DFT results

Crystal  Case  Method  Mo–N(amine) Wiberg bond index  Lowest Mo–oxo Wiberg bond index  Highest Mo–oxo Wiberg bond order  Wiberg index W_Mo–OH
[MoO₃(C₂H₄NO₂)(OH)]²⁻(aq)  distorted trigonal bipyramidal, singlet, ligand bound by 1 amine N; ligand, in any protonation state: glycinate  ωB97M-V/SMD//B3LYP-D4 with no outer waters  0.17  1.42  1.49  0.72